Within r²SCAN, AuKTe (No. 63) (temperature: 600, doping: 20) is found to have a p-type S²σ along the best axis normalized to the polycrystalline value of 2.76.
Within r²SCAN, SrNdON (P4/mmm) (temperature: 600, doping: 20) is found to have a p-type S²σ along the best axis normalized to the polycrystalline value of 1.34.